Task: estimate the transition-state theory on ωB97M-V//r²SCAN+rVV10 with a CCSD(T) cluster correction result for the reaction Si3H8(g) + H* → SiH3* + Si2H6(g) (exchange with a surface group; the molecule's Si atom gives one of its own H atoms to the leaving group, and takes the surface's) at a surface Si atom at a step's edge on hydrogen-passivated silicon (001) 2×1 surface having SB steps without rebonded edge atoms (in-plane supercell area 4.73 nm²) (remark: not checked against measurements).
Answer: log10 of the rate in s⁻¹ per unoccupied site for gas-phase reactant at 1 Torr crossing the barrier at 400 °C -9.0, log10 of the rate in s⁻¹ per unoccupied site for gas-phase reactant at 1 Torr crossing the barrier at 600 °C -6.6, log10 of the rate in s⁻¹ per unoccupied site for gas-phase reactant at 1 Torr crossing the barrier at 800 °C -5.0, log10 of the rate in s⁻¹ per unoccupied site for gas-phase reactant at 1 Torr crossing the barrier at 1000 °C -3.9, log10 of the surface reaction rate constant in s⁻¹, starting from the adsorbed state, at 400 °C -0.7 and log10 of the surface reaction rate constant in s⁻¹, starting from the adsorbed state, at 600 °C 2.4